[rev-vdW-DF2] VC, (001) slab, thickness of about 8 Å, with substitution of the outermost V by W: electronic DOS in a window of about ±0.2 eV centered on the Fermi energy = 0.538 states/eV per atom